Simulation summary

When a C atom (bonded to 3 H and C, and to W of the surface; one of 2 alike) of intact adsorbed acetylacetone (enol) on bare W(110) surface (areal coverage of 0.88 per square nanometer) is calculated with PBEsol ΔSCF on r2SCAN+rVV10 geometries (remark: not checked against measurements), the core-level C 1s binding-energy shift (relative to C bonded to 3 H and C in gaseous Hacac, 1.50 Å from its heavy neighbour, after adding the adsorbate-free surface's work function) is -1.00 eV.